The (10$\bar{1}$0) face of In$_6$P$_3$SbAs$_2$ (No. 157) (6.4 Å film) was studied in r²SCAN+rVV10, where its E$_{vac}$ − E$_{CBM}$ equals 4.25 eV.
A 2D form of W$_3$S$_5$Te was studied in HSE06@PBE (remark: doubtful), where its E$_{vac}$ − E$_{CBM}$ equals 2.95 eV.
Within optB88-vdW, the (11$\bar{2}$0) face of Zn$_5$S$_4$Se (No. 160) (5.7 Å film) is found to have an E$_{vac}$ − E$_{CBM}$ of 3.78 eV.
Within r²SCAN+D3(BJ), a sheet of Ga2TeSe (P3m1) (2 layers) is found to have an E$_{vac}$ − E$_{CBM}$ of 3.77 eV.
Within PBE+D3, a 2D form of stannous oxide (No. 31) (1 layer) is found to have an E$_{vac}$ − E$_{CBM}$ of 2.82 eV. When SnO (P4/nmm) is measured, the electron affinity is 3.8 eV (printed film about 4 nm thick, UPS).
The (11$\bar{2}$0) face of Pb$_2$SSe (No. 166) (4.2 Å film) was studied in DFT-PBE, where its E$_{vac}$ − E$_{CBM}$ equals 2.94 eV.
A two-dimensional structure of rhombohedral GeBiSbTe₄ (No. 160) (1-layer-thick film) was studied in DFT-r2SCAN (remark: doubtful), where its E$_{vac}$ − E$_{CBM}$ equals 4.75 eV.
The (0001) face of α-aluminium oxide (No. 167) (8.7 Å film) was studied in DFT-PBEsol, where its E$_{vac}$ − E$_{CBM}$ equals 1.84 eV. When Al2O3 (phase not stated) is measured, the electron affinity is 1 eV.
Within DFT-PBEsol, the (110) face of B1 lead sulphide (4.2 Å film) is found to have an E$_{vac}$ − E$_{CBM}$ of 3.11 eV. As measured, PbS (Fm-3m) has an electron affinity of 4.6 eV (300 K).
Within r²SCAN+D3(BJ), a 2D form of InGa$_3$Se$_4$ (No. 8) (1 layer) (remark: doubtful) is found to have an E$_{vac}$ − E$_{CBM}$ of 3.77 eV.
Within HSE06@PBE, the (010) face of hafnium germanate (No. 65) (10.0 Å film) is found to have an E$_{vac}$ − E$_{CBM}$ of 5.73 eV.
Within revTPSS, the (100) face of In$_3$NPAs (No. 44) (4.0 Å film) is found to have an E$_{vac}$ − E$_{CBM}$ of 4.23 eV.
A 2D form of BiSbSeTe$_2$ (No. 6) (1 layer) was studied in PBE+D3(BJ) (remark: doubtful), where its E$_{vac}$ − E$_{CBM}$ equals 4.66 eV.
The (100) surface of ZrTiO4 (Pmma) (7.8 Å film) was studied in TPSS, where its E$_{vac}$ − E$_{CBM}$ equals 4.15 eV.
The (010) face of InGa$_3$P$_2$As$_2$ (No. 8) (10.0 Å film) was studied in DFT-PBEsol, where its E$_{vac}$ − E$_{CBM}$ equals 4.28 eV.
A 2D form of hafnium diselenide (under -0.8% of biaxial strain in its plane) was studied in DFT-PBEsol, where its E$_{vac}$ − E$_{CBM}$ equals 5.06 eV.
Within PBE+D3(BJ), a 2D form of AsPTe$_3$ (No. 12) (3 layers) is found to have an E$_{vac}$ − E$_{CBM}$ of 4.08 eV.
A sheet of HfSSe (P3m1) (2 layers) was studied in PBE+D3(BJ), where its E$_{vac}$ − E$_{CBM}$ equals 5.08 eV.
The (110) face of niobium mononitride (No. 109) (7.1 Å film) was studied in BLYP, where its E$_{vac}$ − E$_{CBM}$ equals 2.02 eV.
Within HSE06@PBE, the (11-20) surface of CuPt-ordered InGaP2 (R3m) (10.0 Å film) is found to have an E$_{vac}$ − E$_{CBM}$ of 3.94 eV.
The (10-10) surface of wurtzite GaAs (P63mc) (13.8 Å film) was studied in optB88-vdW, where its E$_{vac}$ − E$_{CBM}$ equals 4.27 eV. Experimentally, GaAs (cubic, F-43m) has an electron affinity of 4.07 eV.
Within DFT-PBE, the (110) surface of Al2PAs (Pmn21) (13.6 Å film) is found to have an E$_{vac}$ − E$_{CBM}$ of 3.67 eV.
Within HSE06@PBE, the (100) surface of Al5PAs4 (Imm2) (4.0 Å film) is found to have an E$_{vac}$ − E$_{CBM}$ of 3.43 eV.
Within DFT-r2SCAN, the (11$\bar{2}$0) face of layered α-lithium metaaluminate (8.4 Å film) is found to have an E$_{vac}$ − E$_{CBM}$ of 1.85 eV.